Simulation summary

## monoclinic Ti3Rh2Pt2 [C2/m], (001) face, 12.6 Å thick film
DFT (r2SCAN) results
density of states within about 0.2 eV of the Fermi level: 0.741 states/eV per atom